First-principles data

| Compound | Space group | Case | Functional | Remark | Result |
|---|---|---|---|---|---|
| gas-phase oxidative addition Mo(EtCp)2 + H2 → MoH2(EtCp)2 | - | - | transition-state theory with Eckart tunneling on PBE0-D3(BJ)//ωB97X-D3(BJ) | the same calculation in ωB97M-V missed its lab check on rates; needs a change of spin, so may be far slower; may be far slower at low pressure; a path in another spin may be far faster | log10 of the high-pressure rate constant k∞ (cm³ molecule⁻¹ s⁻¹) on the triplet potential energy surface at T = 100 °C -20.8; log10 of the high-pressure rate constant k∞ (cm³ molecule⁻¹ s⁻¹) on the triplet potential energy surface at T = 200 °C -18.7; log10 of the high-pressure rate constant k∞ (cm³ molecule⁻¹ s⁻¹) on the triplet potential energy surface at T = 300 °C -17.4; log10 of the high-pressure rate constant k∞ (cm³ molecule⁻¹ s⁻¹) on the triplet potential energy surface at T = 400 °C -16.5 |
| amorphous Ti38B25N37 with one added In atom | - | inserted into the largest voids, then relaxed, average over sites | PBEsol on r2SCAN geometries | not checked against measurements; a learned potential made the glass | solution energy referenced to bulk In 1.61 eV |
| Mo3Si | Pm-3n | Cr3Si-type crystal, [110] tensile test, cell otherwise free to relax | r²SCAN | - | elastic strain energy per atom under a tensile strain of 1% 1.5 meV/atom; elastic strain energy per atom under a tensile strain of 2.5% 8.9 meV/atom; elastic strain energy per atom under a tensile strain of 5% 33.7 meV/atom; elastic strain energy per atom under a tensile strain of 7.5% 71.6 meV/atom; elastic strain energy per atom under a tensile strain of 10% 119.8 meV/atom; elastic strain energy per atom under a tensile strain of 12.5% 175.2 meV/atom |
| HfO2 | Pca2_1 | H_i-La_Hf, charge +1, spin 1/2, about C1 symmetry, nucleus: Hf with 7 O at 2.02 to 2.26 Å, 4.02 Å from the atom with the most spin | DD-PBE0 on HSE06 geometries | a lower, rearranged state exists; the electron may be partly the host's own | Voronoi spin population of the atom 0.007 electrons |
| cubic zinc-blende AlN with 4.17% of the cations substituted by Sr and 4.17% by Si | - | fully relaxed, single Al44Sr2Si2N48 SQS | PBEsol | not checked against measurements | energy relative to the wurtzite phase 61.6 meV per formula unit |
| anatase TiO2 | I4_1/amd | V_Ti defect, M_tot = 1 μ_B at q = -1, M_tot = 0 μ_B at q = -2, metastable state at q = -1 | DD-r2SCAN + one-dimensional multiphonon theory with HSE06 coupling | one charge is never the lowest (negative U); the carrier changes its orbital on the way; such values missed their lab check badly, and real capture can be far faster | σn(T = 300 K) for direct multiphonon capture of an electron at a defect of charge -1 9.6e-15 cm² |
| zinc-blende GaAs | F-43m | Ir on Ga's site, neutral | PBEsol (partly with r2SCAN force constants) + T-matrix and Boltzmann transport | the same calculation in r2SCAN missed its lab check; rough, as its electronic state depends on the k-points; the force constants are rough; sensitive to a small gap between the defect's levels | κ_lat(300 K) at a defect concentration of 1×10¹⁷ cm⁻³ 35.7 W/(m K); lattice thermal conductivity at 300 K for a defect concentration of 1 × 10¹⁸ cm⁻³ 34.1 W/(m K); phononic thermal conductivity at 300 K with 1 × 10¹⁹ defects per cubic centimetre 26.7 W/(m K); lattice heat conductivity for 1 × 10²⁰ defects per cubic centimetre at 300 K 13.5 W/(m K); lattice thermal conductivity at 300 K for a defect concentration of 1 × 10²¹ cm⁻³ 4.30 W/(m K) |
| atomic B on B-precovered Mo(321) (16.2 B/nm²) | - | slab area 1.11 × 10⁻¹⁴ cm² per cell | rev-vdW-DF2 | this method missed its lab check on clean surfaces; the search may have missed a lower arrangement of the layer | formation energy relative to BH3(g) and H2(g) -1.14 eV; ΔE_ads relative to the clean surface (positive = weaker adsorption) 0.20 eV |
| amorphous In-Ga-Zn oxide (In:Ga:Zn = 1:2:1) | - | O atom (bonded to 1 In and 2 Ga; 2.94 Å from the defect) at an O vacancy holding one H (charge -1; as H on metal; the missing O was bonded to 2 Ga and 1 Zn; nearest metals Ga at 1.4 Å, Ga at 2.1 Å, Zn at 2.6 Å, Ga at 2.9 Å and Ga at 3.1 Å) | HSE06 on r2SCAN geometries | such values missed their lab check; a learned potential made the glass; it may ionize in a larger cell; metals trap two of the electrons, and in HSE06 such forms are almost never as stable as charge +1 | ¹⁷O QCC (C_Q) 5.90 MHz |
| antiferrodistortive SrTiO3 | - | Ir_Ti defect, charge +2, spin 3/2, about C1 symmetry, nucleus: O with 1 Ir at 1.89 Å, 1 Ti at 2.13 Å and 2 Sr at 2.72 to 2.76 Å, 1.89 Å from the atom with the most spin | HSE06 | some of the distortion may be the host's own | smallest-magnitude principal value of the ¹⁷O hyperfine tensor 7.48 MHz; ¹⁷O principal hyperfine coupling constant (middle by magnitude) -11.8 MHz; ¹⁷O HFC principal value Aii (greatest in magnitude) -13.4 MHz; core spin-polarisation contribution to A_iso(¹⁷O) 10.4 MHz |
| Mg3CdTe4 | P-43m | Na on Mg's site, an ordered alloy | HSE06 | - | Na–Te nearest-neighbour bond length for charge +1 2.84 Å; Na displacement from the ideal lattice site, charge state +1 0.80 Å |
| ordered Hf0.5Zr0.5O2 | Pc | Sr_Hf-Si_Hf, polar orthorhombic phase, Hf and Zr in alternate (001) planes, charge -1, spin 1/2, about C1 symmetry, nucleus: O with 2 Hf at 2.07 to 2.12 Å and 1 Zr at 2.15 Å, 2.56 Å from the atom with the most spin | HSE06 | this charge is never the stable one | a_iso(¹⁷O) -8.53 MHz; anisotropic part b of the ¹⁷O hyperfine interaction (A∥ = a_iso + 2b) -7.40 MHz; electric quadrupole interaction constant eQV_zz/h of O-17 1.67 MHz; asymmetry parameter of the electric-field-gradient (EFG) tensor 0.43; Voronoi spin population of the atom 0.041 electrons; net s-electron spin within the atom's projector augmented-wave sphere 0.001 electrons |